First-principles data

With ωB97M-V//ωB97X-D3(BJ), we obtain for gaseous Mg(NMe2)2 (name: bis(dimethylamido)magnesium) a weight of Mg-centered 3s orbitals in the relaxed anion's excess-electron orbital of 54 %, a weight of N-centered 2p orbitals in the relaxed anion's excess-electron orbital of 6 %, a weight of N-centered 2s orbitals in the relaxed anion's excess-electron orbital of 5 %, a fraction of the excess-electron orbital not spanned by the occupied free-atom shells at the anion equilibrium geometry of 32 % and a r.m.s. radius of the attached electron's orbital in the geometry-optimised anion of 2.5 Å.

Calculations on gaseous MgEt(OH) (name: ethyl(hydroxo)magnesium) with ωB97M-V//ωB97X-D3(BJ) yield a weight of Mg-centered 3s orbitals in the relaxed anion's excess-electron orbital of 44 %, a weight of C-centered 2p orbitals in the relaxed anion's excess-electron orbital of 7 %, a fraction of the excess-electron orbital not spanned by the occupied free-atom shells at the anion equilibrium geometry of 40 % and a r.m.s. radius of the attached electron's orbital in the geometry-optimised anion of 3.1 Å.